Simulation summary

[GGA-PBE] Ga4 N1 P3 [No. 8], +2.4% biaxial strain in the (010) plane, other dimensions held: average nearest-neighbor distance = 2.222 Å, smallest first-neighbour distance of gallium = 2.079 Å, maximum first-shell Ga–neighbour separation r_max = 2.487 Å
[rev-vdW-DF2] O5 Sb2 Sn2 [No. 164], on the lattice of Ge2Sb2O5: average nearest-neighbor distance = 2.336 Å, mean Sn-site bond distance (CN = 6) = 2.468 Å